Simulation summary

When Ag4BiLi2Rb6Sb3 (space group Cm) is calculated with DFT-r2SCAN (remark: doubtful: the cell and its end members may not have kept one structure), the energy of mixing from Rb3LiAg2Bi2 and Rb3LiAg2Sb2 in the Pm structure is -0.244 meV/atom.